YbPdPt4 in Cmmm / SevenNet-0 (machine-learned potential) (remark: doubtful: the cell and its end members may not have kept one structure) / enthalpy of mixing ΔH_mix from the P6/mmm end members YbPt5 and YbPd5: 1.641 meV per atom